First-principles data

We ran LDA on a neutral missing O atom (v_O) in Zr5Ge3O (P63/mcm) (supercell size: 36 atoms, reference: pure elements) (remark: doubtful: it includes the strain energy of another functional's geometry) and found that its defect formation energy is 5.59 eV.
When the (110) Au2GeBi2 surface (P-1) (d_slab = 7.7 Å) is calculated with LDA, the density of states within about 0.2 eV of the Fermi level is 0.400 states/eV per atom.
We ran HSE06 on a substitutional S impurity at the Se site (S_Se) in Au3FrSe2 (P-3m1) (sublattice concentration 1/12) and found that its calculated widest gap near the Fermi level is 2.835 eV and its calculated gap between filled and empty levels is 2.835 eV.
When the (11-20) ordered Mg0.25Zn0.75Se0.75Te0.25 surface (R3m) (d_slab = 8.2 Å) is calculated with HSE06, the calculated band gap is 2.84 eV.